Computed values

Crystal & Space group & Case & Theory & Remark & Result \\
\hline
amorphous-phase InGaZnO₄ & - & O atom (bonded to 1 In and 3 Zn; 3.56 Å from the defect) at interstitial H (charge -1; as a hydroxyl; nearest metals Ga at 2.7 Å, In at 2.8 Å, In at 2.8 Å, Zn at 2.9 Å and In at 2.9 Å) & HSE06 on r2SCAN geometries & such values missed their lab check; a learned potential made the glass; it may ionize in a larger cell; metals trap two of the electrons, and in HSE06 such forms are almost never as stable as charge +1 & NQCC C_Q for ¹⁷O -1.17 MHz \\
monoclinic (P21/c) Hf0.5Zr0.5O2 with Si on 6.25% of the cation sites & - & stress-free, one quasi-random Hf15Zr15Si2O64 cell & r2SCAN+rVV10 & - & ECN(O) 3.1; mean O bond length 2.077 Å \\
boron incorporated at one Si lattice site 0.6 Å beneath the Si-terminated (111) surface of TiSi₂ (C54) & - & indices refer to a cell with a < b < c & rev-vdW-DF2 & the clean surface is partly reconstructed & B height above the topmost atoms of the clean surface -1.13 Å; B off-centering distance 0.52 Å; B–Si nearest-neighbour distance 2.06 Å; B–Ti nearest-neighbour distance 2.33 Å; net charge on boron (Bader partitioning) -1.23 e; largest host-lattice atomic displacement u_max 0.76 Å \\
pyrite-type osmium dioxide & - & at the r2SCAN equilibrium geometry & r2SCAN with spin–orbit coupling & - & product of bulk resistivity and electron mean free path, ρ₀λ, for constant mean free path 23.9 ×10⁻¹⁶ Ω m² \\
SbO₂F → SbOF + O (gas phase) & - & - & B2GP-PLYP-D3(BJ)//ωB97X-D3(BJ) & not checked against measurements & bond strength (BDE, 0 K) 2.03 eV \\
the reaction CH3C(CH2)CHC(CH3)CH2O* → CH3C(CH)CHC(CH3)CH2O* + H* on Ru(10-11) & - & - & RPBE//rev-vdW-DF2 & - & barrier height from the adsorbed reactant to the transition state 0.56 eV \\
a-SiO₂ (4.1 OH/nm²) & - & inhibitor layer of pyridine (bound by pyridine → pyridine*), in-plane cell area 1.45 nm² & rev-vdW-DF2//r2SCAN+rVV10 & r2SCAN+rVV10 missed its lab check on layers' densities and losses; one patch of a glass that a learned potential made; the slab has a lower form; this layer may not form & reaction energy per added molecule from 0 to 0.7 per nm² -1.15 eV; reaction energy per added molecule from 0.7 to 1.4 per nm² -0.87 eV \\
gas-phase reaction SiH3F → SiH2F + H & - & - & ωB97M-V//PBE0-D3(BJ) & - & ΔH_diss(298 K) of the bond 395.2 kJ/mol; ΔG (298 K, 1 bar) 358 kJ/mol; ΔG (500 K, 1 bar) 331 kJ/mol; ΔG (700 K, 1 bar) 304 kJ/mol \\
clean Mo(110) surface & - & reaction MoCl5 → MoCl4* + Cl* at a full inhibitor layer of butyl(dimethylamino)dimethylsilane (bound by SiMe2(nBu)(NMe2) → SiC8H20N* + ½ H2; 2.0 per nm²), less one molecule per cell,, in-plane cell area 1.54 nm² & rev-vdW-DF2//r2SCAN+rVV10 & not checked against measurements; other bonds change too & final-state energy with products adsorbed, relative to reactants at infinite separation -7.19 eV \\
wurtzite gallium nitride & P6₃mc & Au incorporated on the Ga sublattice, spin state with total moment 3 μB for defect charge +1 and 2 μB for defect charge 0 & r²SCAN & - & configuration-coordinate difference ΔQ between the q = +1 and q = 0 equilibrium geometries 2.67 amu^½ Å; peak atomic displacement for the +1/0 charge-state pair 0.16 Å \\
amorphous ternary oxide containing gallium and zinc in a mole ratio of 1 to 1 & - & Zn atom (neighbours O at 1.95, 1.97, 1.98 and 2.00 Å; nearest metal Zn at 2.72 Å; 4.87 Å from the defect) at an O vacancy holding one H (charge 0; as H on metal; the missing O was bonded to 2 Ga and 2 Zn; nearest metals Ga at 1.8 Å, Ga at 1.8 Å, Zn at 2.3 Å, Zn at 2.3 Å and Zn at 3.5 Å) & LAK on r2SCAN geometries & not checked against measurements; a learned potential made the glass; the isotropic part lacks core polarization; this form is never the stable one in HSE06 & A_iso(⁶⁷Zn) 15.6 MHz; ⁶⁷Zn hyperfine principal value (smallest in magnitude) 14.8 MHz; ⁶⁷Zn HFC tensor principal value of intermediate magnitude 15.0 MHz; ⁶⁷Zn hyperfine principal value (largest in magnitude) 16.8 MHz \\
wurtzite aluminum nitride & - & As incorporated on the Al sublattice, charge -3, spin 1/2, about C1 symmetry, nucleus: N with 3 Al at 1.79 to 1.81 Å, 2.57 Å from the atom with the most spin & r2SCAN on HSE06 geometries & this charge is never the stable one & ¹⁴N nuclear quadrupole coupling constant -0.26 MHz; net spin within the atom's Voronoi cell 0.179 electrons \\
gas-phase dissociative ionization e⁻ + IrCp(NH3) → Ir(NH3)⁺ + Cp + 2 e⁻ & - & - & PBE0-D3(BJ)//ωB97X-D3(BJ) & not checked against measurements & 0 K thermochemical threshold energy 10.36 eV \\
Ge(100)-(2×1), with one OH and one H on each dimer, and every OH on the same side of the row & - & band of the Ge-H stretch of GeH bonded to three Ge (one mode per cell) at the reacting site before the step O-H* + Hf(NMe2)4 → O-Hf(NMe2)3* + HNMe2, 1.3 nm² cell & rev-vdW-DF2 & not checked against measurements & out-of-plane IR intensity per cell 19 km/mol \\
orthorhombic nickel monosilicide (NiSi) & Pnma & P interstitial migration, parallel to [010], the direction of highest diffusivity, at equilibrium P replaces one Ni and pushes it off its site & r2SCAN + harmonic transition-state theory & not checked against measurements; one saddle of the network is mostly a move of host atoms, with an assumed prefactor; most of the impurity would be trapped at vacancies, so a measured diffusivity would be lower; reaching this path from the most stable site may cost more & common logarithm of the diffusion constant in m² s⁻¹ at 100 °C -28.7; common logarithm of the diffusion constant in m² s⁻¹ at 400 °C -19.0; common logarithm of the diffusion constant in m² s⁻¹ at 800 °C -14.4; apparent activation energy of the diffusion coefficient at 400 °C 1.63 eV; log10 of the diffusion pre-exponential factor D0 (m²/s) at 400 °C -6.7 \\
amorphous In-Zn oxide (In:Zn = 1:1) & - & In atom (neighbours O at 2.08, 2.14, 2.16, 2.17 and 2.19 Å; H at 2.43 Å; nearest metal Zn at 3.05 Å; 2.43 Å from the defect) at interstitial H (charge 0; as H on metal; nearest metals Zn at 1.7 Å, Zn at 1.8 Å, In at 2.4 Å, Zn at 3.2 Å and In at 3.3 Å) & r²SCAN & a learned potential made the glass; the structure isn't a minimum in HSE06; this method's Ga and In couplings were 30 to 70% too small in two measured radicals; the isotropic part lacks core polarization; this form is never the stable one in HSE06 & Fermi contact term for ¹¹⁵In -39.5 MHz; smallest-magnitude eigenvalue of the In-115 hyperfine matrix -37.2 MHz; ¹¹⁵In A-tensor principal value (middle by absolute value) -40.3 MHz; ¹¹⁵In HFCC (largest-magnitude principal component) -41.1 MHz \\
cubic nickel disilicide (NiSi₂) & Fm3̄m & free-standing 0.62 nm thick (111) film, 6 atomic planes, Si termination top and bottom, bulk-truncated d12(Si–Ni) = 0.78 Å, 300 K, I ∥ [101̄] & RPBE on rescaled r2SCAN geometries & not checked against measurements; a slightly lower magnetic state may exist & ballistic Landauer conductance per width 5.55 G₀/nm; Sharvin conductance per unit cross section GSh/A 0.680 ×10¹⁵ S/m²; ballistic conductance per area normalized to the bulk value 1.14; σ/σ_bulk (same constant τ) 0.938 \\
a shorted capacitor of tetragonal (P4mm) BaTiO3 (001) between RuO2-ended SrRuO3(001) electrodes & - & 21 cation planes thick, ending in BaO, cubic perovskite SrRuO3 strained to fit the film, abrupt single-domain model, planes counted from the interface that the polarization points away from & r2SCAN+rVV10 & not checked against measurements & mean Bader charge per cation in cation plane 19 1.56 e; mean Bader charge per cation in cation plane 20 2.28 e; mean Bader charge per cation in cation plane 21 1.56 e \\
CH₄/W(110) & - & - & rev-vdW-DF2 & this method missed its lab check on binding energies & harmonic ΔG_ads at 200 °C, 10 Pa 0.66 eV; harmonic ΔG_ads at 300 °C, 10 Pa 0.80 eV; harmonic ΔG_ads at 400 °C, 10 Pa 0.95 eV \\
Cl segregant at the Ti-terminated Rh(111)/TiN(111) coincidence interface & - & solute coverage 1 atom per 1.00 nm², 16:13 coincidence cell, 13.9° rotation, TiN strained -0.4% and -0.4% & r²SCAN & this method missed its lab check; an idealized interface, with no sites tried inside the TiN; the conductor would break within itself first & ΔW_sep per solute atom (Rice-Wang), solute on the Rh fracture surface, negative for embrittlement -4.23 eV; segregation-induced change in ideal work of fracture per unit area, solute ending up on the Rh fracture surface -0.68 J/m^2 \\
a-HfO₂ (6.7 OH/nm²) & - & HCOOH adsorbed, in-plane cell area 1.19 nm² & rev-vdW-DF2//r2SCAN+rVV10 & not checked against measurements; one patch of a glass that a learned potential made & non-dissociative adsorption energy (negative if bound) -1.07 eV \\
gas-phase dissociative ionization e⁻ + TaF5(thf) → TaF4(thf)⁺ + F + 2 e⁻ & - & thf: tetrahydrofuran & B2GP-PLYP-D3(BJ)//ωB97X-D3(BJ) & not checked against measurements & 0 K thermochemical threshold energy 12.32 eV \\
CoH(tmeda)Cl adsorbed on Al/Co-terminated CoAl(110) & - & tmeda: tetramethylethylenediamine & rev-vdW-DF2 & the program warned about an electronic state; some starts fell apart, so it may be short-lived & adsorbate net charge from Bader charge analysis -0.60 e; adsorption-induced work function change at a coverage of one adsorbate per 1.6 nm² -1.42 eV; highest harmonic vibrational frequency of the adsorbate 3049 cm-1 \\
gas-phase reaction Si(iBu)F3 → SiF3 + iBu & - & - & a collision-limit estimate on ωB97M(2)//PBE0-D3(BJ) & not checked against measurements & common logarithm of an upper bound on the high-pressure-limit rate constant in s⁻¹ at 200 °C -26.1; common logarithm of an upper bound on the high-pressure-limit rate constant in s⁻¹ at 300 °C -18.1; common logarithm of an upper bound on the high-pressure-limit rate constant in s⁻¹ at 400 °C -12.4 \\
decomposition of adsorbed COH to adsorbed OH and adsorbed atomic carbon over the Si-terminated (011) surface of MnP-structured RhSi (lattice constants b < a < c) & - & - & r2SCAN+rVV10//rev-vdW-DF2 & not checked against measurements & reaction energy with each species adsorbed separately -1.04 eV \\
bare cubic TaN(100), distorted & - & O atom (in C3H5O2; bonded to C, and to Ta of the surface; one of 2 alike) of reacted EtCOOH (split into C3H5O2 (on Ta) and H (on Ta)), coverage 0.65 per nm² & RPBE ΔSCF on r2SCAN+rVV10 geometries & not checked against measurements; the thin slab distorts; the surface is metastable, as it has a lower form; the slab is probably too thin, so it may be 0.4 eV off; other products may be lower & core-level O 1s binding-energy shift (relative to O bonded to C in gaseous EtCOOH, after adding the adsorbate-free surface's work function) -2.38 eV \\
monoclinic ZrO2 & P21/c & Ti on Zr's site & HSE & less sure for a partly filled d or f shell; a charge may not be stable; the host's gap may be too narrow; this method missed its lab check & (-1/-2) double acceptor level above the valence band 5.15 eV; (-1/-2) double acceptor level below the conduction band 0.11 eV \\
subsurface interstitial O under the Al/Sc-terminated Al3Sc(111) surface & - & 1.1 O atoms/nm², most stable site up to 2.15 Å deep & rev-vdW-DF2 & - & O height above the topmost atoms of the clean surface -1.83 Å; O–Al nearest-neighbour distance 1.85 Å; O–Sc nearest-neighbour distance 2.10 Å; net charge on oxygen (Bader partitioning) -1.69 e \\
gaseous Ru(C2H4)(CO)⁺ & - & doublet, cation of: carbonyl(ethylene)ruthenium & r2SCAN-D4//ωB97X-D3(BJ) & - & ΔE_elec (quartet − doublet) 0.54 eV \\
In-Ga-Zn oxide (amorphous, 5:1:3 metal atomic ratio) & - & O atom (bonded to 2 In and 1 Ga; 2.91 Å from the defect) at an O vacancy holding two H (charge 0; as two H on metals; the missing O was bonded to 3 In and 1 Zn; nearest metals In at 1.9 Å, In at 2.5 Å, In at 2.5 Å, Zn at 2.6 Å and In at 3.6 Å) & r²SCAN & such values missed their lab check; a learned potential made the glass & NQCC C_Q for ¹⁷O 5.22 MHz; asymmetry ηQ of the quadrupole coupling tensor 0.47 \\
formation of CH₃Si(CH₃)₂SiCl₃ from SiCl(CH₃)₃ and SiCl₂ via gas-phase insertion & - & - & ωB97X-D3(BJ) & - & Hirshfeld charge on the less positive Si at the reaction site in the product 0.25 e; Hirshfeld charge on the more positive Si at the reaction site in the product 0.29 e \\
bond-cleaving attack of HF, accompanied by H₃PO₄, on the Si–N bond of the Si3N4 cluster model Si(OH)₃-NH₂ in water & - & 3 extra explicit H2O, [preassociated etchant] = 1 M, associative mechanism & LC-ωPBE-D3(BJ)/SMD//B3LYP-D4 & this method missed its lab check; the change with temperature is unreliable; ωB97M-V's Si-N barriers are far below those from measured etch rates & log10(k_Eyring/s⁻¹) per bond at 80 °C with 1 mol/L pre-associated etchant 8.3; log10(k_Eyring/s⁻¹) per bond at 160 °C with 1 mol/L pre-associated etchant 9.1 \\